Simulation summary

According to r2SCAN+U, the Sr₂CoTaO₆(110) surface (Fm3̄m) (outermost layer a half layer of O, subsurface Sr₂CoTaO₂, from the bulk band edges) has an electron affinity (EA) of 4.05 eV.
According to r2SCAN+U, the (001) monoclinic BaMnP$_2$O$_7$ surface (P2$_1$/c) (O termination above Ba, from the bulk band edges) has an electron affinity (EA) of 1.22 eV.
At the r2SCAN+rVV10 level, the (001) surface of In2ZrF6 (C2/m) (ending in In over 2 F, from the bulk band edges) shows an electron affinity (EA) of 2.68 eV.
At the HSE06 hybrid DFT level, the (10$\bar{1}$) triclinic C$_{14}$H$_{18}$O$_{12}$S$_2$Zn surface (P$\bar{1}$) (O (out of CH$_2$O$_2$S) termination above H$_2$O (out of H$_4$O), 2 H (out of H$_4$O), CH$_2$OS (out of CH$_2$O$_2$S) and C, from the bulk band edges) shows an electron affinity (EA) of 3.72 eV.
According to HSE06 hybrid DFT, the (001) tetragonal EuBi$_2$O$_4$I surface (P4/mmm) (a half layer of I termination above Bi, from the bulk band edges) has an electron affinity (EA) of 5.05 eV.
According to HSE06 hybrid DFT, the (100) monoclinic Ta$_2$MoO$_6$ surface (C2/m) (Mo termination above O, from the bulk band edges) has an electron affinity (EA) of 3.48 eV.
According to r2SCAN meta-GGA, the (110) tetragonal InS surface (I4/mmm) (InS termination above InS, from the bulk band edges) has an electron affinity (EA) of 4.44 eV.
According to HSE06 hybrid DFT, the (101) surface of Cu3Mn2F12·12H2O (P-1) (ending in 4 H over 2 F, from the bulk band edges) has an electron affinity (EA) of 3.58 eV.
According to r2SCAN meta-GGA, the (11$\bar{2}$0) trigonal CdZn$_4$S$_5$ surface (P3m1) (CdZn$_4$S$_5$ termination above CdZn$_4$S$_5$, from the bulk band edges) has an electron affinity (EA) of 3.98 eV.
At the HSE06 hybrid DFT level, the (010) monoclinic Sr$_2$DyRuO$_6$ surface (P2$_1$/c) (O termination above O and Sr, from the bulk band edges) (remark: 4f levels left out) shows an electron affinity (EA) of 4.17 eV.
At the r2SCAN meta-GGA level, the (110) monoclinic Mg$_2$Ti$_3$O$_8$ surface (C2/m) (O termination above O and MgTi, from the bulk band edges) shows an electron affinity (EA) of 4.25 eV.
According to r2SCAN meta-GGA, the (0001) surface of LaSc(PO4)2 (P-3m1) (ending in half a plane of LaO2 over P, from the bulk band edges) has an electron affinity (EA) of 0.90 eV.
At the HSE06 hybrid DFT level, the (110) cubic perovskite KMnF$_3$ surface (a half layer of F termination above KMnF, from the bulk band edges) shows an electron affinity (EA) of 1.64 eV.
At the r2SCAN+rVV10 level, the (102) tetragonal Ag$_2$GaAlSe$_4$ surface (I$\bar{4}$) (Se termination above Ag$_2$GaAlSe$_2$, from the bulk band edges) shows an electron affinity (EA) of 4.55 eV.
At the r2SCAN+rVV10 level, the (110) orthorhombic Cd$_2$ZnTe$_2$Se surface (Cmc2$_1$) (ZnSe termination above CdTe, from the bulk band edges) shows an electron affinity (EA) of 4.24 eV.
According to r2SCAN+rVV10, the (010) orthorhombic HgCdSe$_2$ surface (Pmn2$_1$) (CdSe termination above CdSe, from the bulk band edges) has an electron affinity (EA) of 5.63 eV.
At the HSE06 hybrid DFT level, the (150) orthorhombic V$_2$MoO$_8$ surface (Cmm2) (a half layer of O termination above O, from the bulk band edges) shows an electron affinity (EA) of 7.28 eV.
According to HSE06 hybrid DFT, the (001) surface of GaSbS3 (Pnma) (ending in S over Sb, from the bulk band edges) has an electron affinity (EA) of 3.93 eV.
At the HSE06 hybrid DFT level, the (112) triclinic C$_4$H$_{14}$Br$_4$N$_2$Pb surface (P$\bar{1}$) (2 Br termination above H$_7$Br, from the bulk band edges) shows an electron affinity (EA) of 2.93 eV.
At the r2SCAN meta-GGA level, the (010) monoclinic Ba$_8$Ni$_6$N$_7$ surface (C2/c) (2 Ba termination above 2 N, from the bulk band edges) shows an electron affinity (EA) of 2.38 eV.
According to HSE06 hybrid DFT, the (010) mullite-type Bi$_2$Al$_4$O$_9$ surface (Bi (out of BiAl) termination above 2 O, Al (out of BiAl), O, O, Al$_2$O, O, O, BiAl, 2 O, 2 O, BiAl and O, from the bulk band edges) has an electron affinity (EA) of 2.29 eV.
At the r2SCAN meta-GGA level, the (110) surface of Ca2GeO4 (Pnma) (ending in GeO over 2 O and O, from the bulk band edges) shows an electron affinity (EA) of 2.34 eV.
According to r2SCAN meta-GGA, the (102) tetragonal LaZnSbO surface (P4/nmm) (ZnO termination above Sb, from the bulk band edges) has an electron affinity (EA) of 3.47 eV.
According to r2SCAN meta-GGA, the (010) orthorhombic Er(SeO$_3$)Cl surface (Pnma) (O termination above ErSeOCl, from the bulk band edges) (remark: 4f levels left out) has an electron affinity (EA) of 2.83 eV.